First-principles data

r2SCAN gives nitrogen in an interstitial position adjacent to substitutional phosphorus on the carbon site (Nᵢ–P_C) in 4H-SiC (P6₃mc) (4H polytype, 0 charge state, C site with 4 Si neighbors at 1.88–1.90 Å) (remark: such values missed their lab check; the frozen core may make Si's shifts 10 to 20% too large) a defect-induced change in the 2p binding energy of one silicon atom 3.7 Å from the center of the defect (initial-state model, relative to the perfect crystal) of -0.27 eV, a defect-induced change in the 2p binding energy of one silicon atom 4.0 Å from the center of the defect (initial-state model, relative to the perfect crystal) of -0.25 eV, a defect-induced change in the 2p binding energy of one silicon atom 4.3 Å from the center of the defect (initial-state model, relative to the perfect crystal) of 0.02 eV and a defect-induced change in the 2p binding energy of one silicon atom 5.1 Å from the center of the defect (initial-state model, relative to the perfect crystal) of -0.24 eV.
r2SCAN gives a substitutional boron atom adjacent to a substitutional arsenic atom (BSi–AsSi) in Si (net charge 0 e) (remark: such values missed their lab check; one k-point can split like atoms by about 0.3 eV; the frozen core may make Si's shifts 10 to 20% too large) an initial-state Si 2p BE shift vs. the perfect crystal (avg. of 3 atoms, 2.6 Å from defect center) of -0.04 eV, an initial-state Si 2p BE shift vs. the perfect crystal (avg. of 3 atoms, 3.0 Å from defect center) of 0.50 eV, an initial-state Si 2p BE shift vs. the perfect crystal (avg. of 5 atoms, 3.9 Å from defect center) of -0.05 eV, an initial-state Si 2p BE shift vs. the perfect crystal (avg. of 3 atoms, 4.7 Å from defect center) of -0.07 eV, an initial-state Si 2p BE shift vs. the perfect crystal (avg. of 3 atoms, 5.0 Å from defect center) of 0.11 eV and an initial-state Si 2p BE shift vs. the perfect crystal (avg. of 2 atoms, 5.4 Å from defect center) of -0.09 eV.
r2SCAN predicts that hydrogen in an interstitial position adjacent to substitutional zirconium on the silicon site (Hᵢ–Zr_Si) in alpha-quartz SiO₂ (P3₂21) (net charge -1 e) (remark: such values missed their lab check; the frozen core may make Si's shifts 10 to 20% too large) has a defect-induced change in the 2p binding energy of one silicon atom 2.2 Å from the center of the defect (initial-state model, relative to the perfect crystal) of -1.53 eV, a defect-induced change in the 2p binding energy of one silicon atom 3.0 Å from the center of the defect (initial-state model, relative to the perfect crystal) of -1.28 eV, a defect-induced change in the 2p binding energy of one silicon atom 3.5 Å from the center of the defect (initial-state model, relative to the perfect crystal) of -0.81 eV, a defect-induced change in the 2p binding energy of one silicon atom 3.9 Å from the center of the defect (initial-state model, relative to the perfect crystal) of -1.02 eV and a defect-induced change in the 2p binding energy of one silicon atom 4.2 Å from the center of the defect (initial-state model, relative to the perfect crystal) of -1.06 eV.